Q: What does r²SCAN+rVV10 give for TlAg2Np3S8 (R3m)?
A: The saturation magnetic polarisation J_s is 0.31 T and the spin polarization at E_F is 38 %.

Task: estimate the r²SCAN+rVV10 shifted to the HSE06 gap result for Rb4H2S (I41/amd).
Answer: direct-transition absorption onset at α = 1 × 10⁴ cm⁻¹ 3.98 eV, calculated onset–gap separation (E_onset − E_gap) 0.01 eV, direct-transition absorption onset at α = 10 × 10⁴ cm⁻¹ 4.01 eV, α_direct at λ = 589 nm 0.00 per μm and ideal solar cell efficiency for a 0.5 μm thick absorber with direct absorption only 0.0 %

Task: estimate the r²SCAN+rVV10 shifted to the HSE06 gap result for PuIBrCl (Imm2).
Answer: zero-frequency electronic refractive index 1.88, ε_∞ 3.54, optical constant n at 589 nm 1.93, double refraction at long wavelengths 0.143, optical anisotropy Δn (589 nm) 0.170 and constringence 23

Q: What does r²SCAN+rVV10 give for PbEuI4 (C2/m)?
A: The electron effective mass parallel to the layers is 0.37 m0, the conduction-band density-of-states effective mass is 0.50 m0, the electron effective density of states (Nc) at 300 K is 8.8e+18 cm⁻³, the energy separation to the next conduction band of the same spin is 0.51 eV, the ΔE from CBM to opposite-spin CBM is 0.02 eV and the hole effective mass m_p* is 28 m0.

Q: What does DFT-r2SCAN give for ZrMn2Pt9 (P4/mmm)?
A: The plasma energy is 4.12 eV, the Fermi-surface rms average of v_F is 3.71 ×10⁵ m/s, the λ × ρ_0 is 12.3 ×10⁻¹⁶ Ω m², the minimum plasma frequency is 3.60 eV, the max. plasma freq. is 4.35 eV and the electrical resistivity times electron mean free path (ρ·λ) for transport along the best axis is 11.1 ×10⁻¹⁶ Ω m².

Q: What does DFT-r2SCAN give for V2CrGe (P42/mmc)?
A: The average volume per atom is 13.0 Å³ per atom.

Task: estimate the r²SCAN+rVV10 result for Nb2AsS10 (P21212).
Answer: mean energy of the filled sulfur 3p states measured from the valence band edge -3.70 eV

Task: estimate the DFT-r2SCAN result for Cs2K2Cd3O5 (P-1).
Answer: electron effective mass 0.37 m0

Q: What does r²SCAN+U give for Ag2CuRhO4 (P2/m)?
A: The electric field gradient V_zz at Cu is -16.5 ×10²¹ V/m², the asymmetry parameter of the electric field gradient at Cu is 0.18, the Cu quadrupolar coupling magnitude is 87.5 MHz, the highest Cu NQR frequency is 44.0 MHz, the electric field gradient V_zz at Rh is 8.21 ×10²¹ V/m² and the asymmetry parameter of the electric field gradient at Rh is 0.10.

Q: What does DFT-r2SCAN give for Y11Pt4Al9 (Cmmm)?
A: The plasma energy is 2.74 eV, the Fermi-surface rms average of v_F is 3.74 ×10⁵ m/s, the λ × ρ_0 is 27.2 ×10⁻¹⁶ Ω m², the minimum plasma frequency is 1.70 eV, the max. plasma freq. is 3.97 eV and the electrical resistivity times electron mean free path (ρ·λ) for transport along the best axis is 13.7 ×10⁻¹⁶ Ω m².

Task: estimate the DFT-r2SCAN result for YPdCu4 (F-43m).
Answer: elastic tensor component C11 197 GPa, elastic tensor component C12 99.6 GPa and elastic tensor component C44 44.3 GPa

Task: estimate the DFT-r2SCAN result for Mg2Pd5ZnB2 (P4/mbm).
Answer: hyperbolic window width 0.00 eV and avg. Im ε_inter for λ from 800 to 2500 nm 45

Task: estimate the DFT-r2SCAN result for La2Mg3Pd2 (C2/m).
Answer: ΔH_f -0.56 eV atom⁻¹

Q: What does DFT-HSE06 give for YAgBr4 (C2/m)?
A: The calculated E_g is 3.21 eV.

Q: What does DFT-r2SCAN give for Y3IrAg2In3 (P-62m)?
A: The average Y Bader charge is 1.67 e, the average Ir Bader charge is -1.70 e, the average Ag Bader charge is -1.42 e and the average In Bader charge is -0.16 e.

Q: What does r²SCAN+rVV10 give for Bi2Te3 (C2/m)?
A: The average Bader volume of Bi is 28.5 Å³ and the average Bader volume of Te is 38.8 Å³.